Calculated properties

With rev-vdW-DF2, we obtain for bond scission in HCOOH* to give HCO* and OH* on Ru(0001) with a pre-existing CH2CHCH2 adlayer of density 2.9 nm⁻² (1.02 nm² cell) (remark: this method missed its lab check on clean surfaces' barriers; an adsorbed state may be short-lived) a reverse activation barrier from the separately adsorbed products of 0.76 eV.
With RPBE//rev-vdW-DF2, we obtain for the reaction cyclo[C(CH2)CCHCHCH]* → cyclo[C(CH)CCHCHCH]* + H* on Si-terminated PtSi(011) (axes b < a < c) precovered with 15.8 Si per nm² (1.58 nm² cell) (remark: the surface itself rearranges; the layer rearranges into a lower form than its reference; an adsorbed state may be short-lived; the layer rearranges into a higher form than its reference, and a lower one may exist; the search may have missed a lower arrangement of the layer) a reverse activation barrier from the separately adsorbed products of 1.12 eV.